- ordered CuBSe<sub>0.5</sub>S<sub>1.5</sub> in C2: PBE-1/2 direct–fundamental gap difference E<sub>dir</sub> − E<sub>g</sub> from PBE-based DFT-1/2 0.02 eV
- BaBeSiO<sub>4</sub> in P6<sub>3</sub>: PBE-1/2 direct–fundamental gap difference E<sub>dir</sub> − E<sub>g</sub> from PBE-based DFT-1/2 0.08 eV
- KAlSiS<sub>4</sub> in I222: PBE-1/2 direct–fundamental gap difference E<sub>dir</sub> − E<sub>g</sub> from PBE-based DFT-1/2 0.00 eV
- Bi<sub>2</sub>ZnTiO<sub>6</sub> (bismuth zinc titanate) in Cm: PBE-1/2 direct–fundamental gap difference E<sub>dir</sub> − E<sub>g</sub> from PBE-based DFT-1/2 0.41 eV